SiGe4 [#166], at 4.5 GPa; HSE06; relative change in volume ΔV/V0 -5.062 %
Na2La2SbCl5 [#139], at 0.5 GPa; r2SCAN+D3(BJ); relative change in volume ΔV/V0 -2.359 %